Calculated properties

1. CdTe: r²SCAN calculated band gap 1.17 eV [experiment: band gap 1.44 eV (298 K)]
2. trigonal SnHf2S3Te3 (space group P3m1): rVV10 near-Fermi-level density of states (DOS, window half-width ≈ 0.2 eV) 0.335 states/eV per atom, Voigt–Reuss–Hill shear modulus 14.02 GPa, VRH Young's modulus 36.73 GPa, second-order elastic constant C11 82.68 GPa, second-order elastic constant C12 24.50 GPa, second-order elastic constant C13 14.56 GPa
3. Cd2Zn3S3Te2 (space group R3m): PBEsol Voigt–Reuss–Hill shear modulus 20.41 GPa, VRH Young's modulus 54.61 GPa, second-order elastic constant C11 81.90 GPa, second-order elastic constant C12 43.18 GPa, second-order elastic constant C13 36.94 GPa, second-order elastic constant C33 108.9 GPa
4. rhombohedral Bi2CaS4 (space group R-3m): rev-vdW-DF2 V/N 25.4 Å3/atom
5. tetragonal Pd2Ta3 (space group I4/mmm), -2% biaxial strain in the (001) plane: HSE06 calculated band gap 0.00 eV
6. hexagonal CuW (space group P63/mmc): TM V/N 14.9 Å3/atom
7. YHfAu2Ge2 (space group P-3m1): PBEsol (remark: without LO-TO splitting) top zone-centre optical mode 214 cm^-1
8. tetragonal Ga2NiPtCa (space group I-4m2): r²SCAN crystallographic density Dx 8.221 g/cc, mean distance to the closest neighbouring atom 2.586 Å, lattice parameter along the a axis 4.041 Å, lattice parameter c 10.72 Å, avg. NN distance at the Pt site (4 neighbors) 2.448 Å
9. trigonal V3S4Se2 (space group P3m1): rVV10 magnetic moment per atom 0.24 Bohr magnetons per atom
10. rhombohedral SnPb4STe4 (space group R-3m), +2% biaxial strain in the (10-10) plane: HSE06 lattice strain Δd/d0 of the (10-10) planes -1.681 %
11. SrCaBi2O6 (space group R3), -1.5% biaxial strain in the (10-10) plane: HSE06 V/N 15.0 Å3/atom
12. tetragonal TlLi2SbO4 (space group I-42m): HSE06 formation energy -1.46 eV per atom